First-principles data

formula & symmetry & system & theory & result \\
\hline
Ga3Bi3Al2O12 & R3 & - & PBEsol & volume 12 Å³ per atom \\
GaIn2AsSb2 & No. 44 & - & MACE-MPA-0 (machine-learned potential) & lowest ω_opt(Γ) (< 0 if imaginary) 47.36 cm^-1 \\
CuCl & P42/ncm & sheet, 1 layer & PBE+D3(BJ) & ionization potential 5.8 eV \\
Mo2W2S7Se & No. 8 & vanadium on the W site (site 2 of 2), site fraction 1/4 & PBE+D3(BJ) & unit cell dimension a 24.68 Å; unit-cell edge length b 3.172 Å; unit cell dimension c 5.492 Å; ⟨d⟩ from the doped site to its 6 NNs 2.355 Å; per-atom volume change ΔV/V0 -1.216 % \\
cerium monosilicide (CeSi) & No. 62 & (010)-oriented surface, 3.8 Å thick layer & PET-OMat-S (machine-learned potential) & surface formation energy 0.9 J m⁻² \\
wurtzite AlAs & P63mc & neutral As vacancy, 36-atom cell & B3LYP & total magnetic moment per cell 1 Bohr magnetons; maximum atom-resolved spin moment 0.135 Bohr magnetons \\
Fe3CoPdNi intermetallic & No. 8 & (010)-oriented surface, 3.6 Å thick layer & r2SCAN & E_vac − EF 4.5 eV \\
magnesia (MgO) & - & (001) film, approximately 8 Å thick & r²SCAN+rVV10 & conduction band minimum below the vacuum level 1.3 eV \\